DFT results

According to r2SCAN on HSE06 geometries, Y replacing Si (Y_{Si}) in β-silicon nitride (P63/m) (charge 0, spin 1/2, about Cs symmetry, nucleus: Si with 4 N at 1.70 to 1.73 Å, 1.73 Å from the atom with the most spin) (remark: the isotropic part lacks core polarization) has an A_iso(²⁹Si) of 22.6 MHz and an anisotropic ²⁹Si hyperfine constant b (A∥ = a + 2b) of 0.39 MHz.